DFT results

α-cristobalite SiO2 in P41212 by Vashishta (force field) -> energy relative to the C2221 structure -14.88 meV/atom